Computed values

W3ZnCd2Al6 (Fmmm)
functional: optB88-vdW
density of states within about 0.4 eV of the Fermi level: 0.172 states/eV per atom
energy of mixing from WZnAl2 and WCdAl2 in the I4/mmm structure: 10.30 meV/atom

MgAlIn2 (F222)
functional: GGA-PBEsol
density of states within about 0.4 eV of the Fermi level: 0.409 states/eV per atom
highest zone-centre vibration of the computed cell: 209.6 cm⁻¹
energy of mixing from MgIn3 and MgAl3 in the I4/mmm structure: 55.55 meV/atom

TiMo3Se2Te6 (P3m1), -1% uniaxial deformation along [1-100]
functional: HSE06 hybrid DFT
density of states within about 0.4 eV of the Fermi level: 0.128 states/eV per atom

Hf2SnPtSe8 (P2/m)
functional: SCAN+rVV10
density of states within about 0.4 eV of the Fermi level: 0.223 states/eV per atom

Ta2VC3 (P4/mmm)
functional: HSE06 hybrid DFT
density of states within about 0.4 eV of the Fermi level: 0.325 states/eV per atom

Bi4Te3O4 (Amm2), fixed Bi4Se3O4 cell
functional: optB86b-vdW
density of states within about 0.4 eV of the Fermi level: 0.119 states/eV per atom

MnPbSeTe (P4mm)
functional: r2SCAN+rVV10
remark: not the ground state
density of states within about 0.4 eV of the Fermi level: 0.074 states/eV per atom
spin polarisation near the Fermi level: 90.90 %
shear modulus (Hill average): 19.66 GPa
Young's modulus (Hill average): 51.49 GPa
highest zone-centre vibration of the computed cell: 207.1 cm⁻¹
largest spin moment on one atom: 4.524 μB

Mg2Zr3In3 (C222)
functional: DFT-LDA
density of states within about 0.4 eV of the Fermi level: 0.922 states/eV per atom

Sc2AlGa (Amm2)
functional: r2SCAN meta-GGA
density of states within about 0.4 eV of the Fermi level: 0.832 states/eV per atom
highest zone-centre vibration of the computed cell: 337.5 cm⁻¹

Hf2Ta3WC6 (P-3m1)
functional: HSE06 hybrid DFT
density of states within about 0.4 eV of the Fermi level: 0.248 states/eV per atom

AlB2 (P6/mmm)
functional: r2SCAN+SOC
density of states within about 0.4 eV of the Fermi level: 0.117 states/eV per atom

V3CN2 (Ima2)
functional: SCAN
density of states within about 0.4 eV of the Fermi level: 0.281 states/eV per atom

TiPd2Zn (I4/mmm)
functional: r2SCAN meta-GGA
density of states within about 0.4 eV of the Fermi level: 0.719 states/eV per atom

Sc3HfZr2Ni6 (C2/m), +1% biaxial strain in the (001) plane
functional: r2SCAN meta-GGA
density of states within about 0.4 eV of the Fermi level: 0.783 states/eV per atom
energy relative to the unstrained cell: 1.577 meV/atom
mean in-plane stress, positive in tension: 1.548 GPa

BaCdGa3 (F222)
functional: DFT-LDA
density of states within about 0.4 eV of the Fermi level: 0.339 states/eV per atom

L10 MnPt
functional: SCAN
density of states within about 0.4 eV of the Fermi level: 0.343 states/eV per atom
largest spin moment on one atom: 4.022 μB
experimental value: ordered moment 4.3 μB (for Mn, neutron diffraction)

MoB2 (P63/mmc), fixed CrB2 cell
functional: GGA-PBEsol
density of states within about 0.4 eV of the Fermi level: 0.204 states/eV per atom

Fe2As2O7 (C2/m)
functional: DFT-LDA
density of states within about 0.4 eV of the Fermi level: 0.499 states/eV per atom
spin polarisation near the Fermi level: -96.80 %
largest spin moment on one atom: 3.355 μB

Mn2WCo3Pt3Ni3 (P-1)
functional: GGA-PBEsol
density of states within about 0.4 eV of the Fermi level: 0.968 states/eV per atom
spin polarisation near the Fermi level: 8.98 %
shear modulus (Hill average): 126.7 GPa
Young's modulus (Hill average): 322.9 GPa
highest zone-centre vibration of the computed cell: 279.2 cm⁻¹
largest spin moment on one atom: 3.261 μB

Pd3CuAu2In6 (R-3)
functional: DFT-LDA
density of states within about 0.4 eV of the Fermi level: 0.418 states/eV per atom

FeIr5 (Cmmm), +2.4% uniaxial deformation along [100]
functional: r2SCAN meta-GGA
density of states within about 0.4 eV of the Fermi level: 0.901 states/eV per atom
highest zone-centre vibration of the computed cell: 219.1 cm⁻¹
largest spin moment on one atom: 3.260 μB
energy relative to the unstrained cell: 8.993 meV/atom
uniaxial stress, positive in tension: 8.656 GPa

ordered Ag2Sn0.5Ge0.5 (P1)
functional: HSE06 hybrid DFT
density of states within about 0.4 eV of the Fermi level: 0.287 states/eV per atom
energy of mixing from Ag2Sn and Ag2Ge in the C2/m structure: -1.211 meV/atom

Pd9CdIn2 (P-3m1)
functional: r2SCAN meta-GGA
density of states within about 0.4 eV of the Fermi level: 0.781 states/eV per atom

CoNi2Ga (P4/mmm)
functional: GGA-PBEsol
density of states within about 0.4 eV of the Fermi level: 1.165 states/eV per atom
spin polarisation near the Fermi level: -55.15 %
largest spin moment on one atom: 1.230 μB

SbAs2P9 (P1)
functional: rVV10
density of states within about 0.4 eV of the Fermi level: 0.212 states/eV per atom
highest zone-centre vibration of the computed cell: 411.7 cm⁻¹
energy of mixing from AsP3 and SbP3 in the Pm structure: 4.586 meV/atom

VCr3Ru4 (Im-3m)
functional: WC
density of states within about 0.4 eV of the Fermi level: 1.331 states/eV per atom
spin polarisation near the Fermi level: 53.25 %
largest spin moment on one atom: 1.802 μB

MoRh2Pt (Cmmm)
functional: r2SCAN meta-GGA
density of states within about 0.4 eV of the Fermi level: 1.163 states/eV per atom
highest zone-centre vibration of the computed cell: 203.9 cm⁻¹

Ba2Sr2InGa3Al4 (I4mm)
functional: HSE06 hybrid DFT
density of states within about 0.4 eV of the Fermi level: 0.237 states/eV per atom
energy of mixing from BaSrGa2Al2 and BaSrIn2Al2 in the P4mm structure: 4.468 meV/atom

C5Bi4 (R3c)
functional: r2SCAN+D3(BJ)
density of states within about 0.4 eV of the Fermi level: 0.204 states/eV per atom

ScCoAl2 (P4/mmm)
functional: r2SCAN meta-GGA
density of states within about 0.4 eV of the Fermi level: 0.677 states/eV per atom

Mn9CoPt2 (P-3m1)
functional: HSE06 hybrid DFT
remark: not the ground state
density of states within about 0.4 eV of the Fermi level: 0.376 states/eV per atom
spin polarisation near the Fermi level: 5.15 %

BaZn2AlSi (Fmm2)
functional: GGA-PBEsol
density of states within about 0.4 eV of the Fermi level: 0.332 states/eV per atom
highest zone-centre vibration of the computed cell: 328.6 cm⁻¹